Calculated properties

Calculations on interstitial Rh (Rh_i) in 4H-CSi (P63mc, #186) (4H polytype, charge 0, spin 1/2, about C1 symmetry, nucleus: Si with 4 C at 1.85 to 2.01 Å and 1 Rh at 2.30 Å, 1.93 Å from the atom with the most spin) with DD-PBE0 on HSE06 geometries yield a net spin on the atom (in its Voronoi cell) of 0.000 electrons.
With DD-PBE0 on HSE06 geometries, we obtain for the Nb-vacancy pair (Nb_Hf–Vac_O) in monoclinic HfO2 (charge +2, spin 1/2, on the O site with 3 Hf at a mean 2.08 Å, about C1 symmetry, nucleus: Hf with 7 O at 2.04 to 2.30 Å, 3.48 Å from the atom with the most spin) a net spin on the atom (in its Voronoi cell) of 0.005 electrons.
Calculations on the Au-Li pair (Au_Si–Li_i) in Si (charge 0, spin 1, about C3v symmetry, nucleus: Si with 4 Si at 2.33 to 2.36 Å, 3.8 Å from the atom with the most spin, mean of 3 alike) with PBEsol on HSE06 geometries (remark: the ground state is unsure) yield a net spin on the atom (in its Voronoi cell) of 0.024 electrons.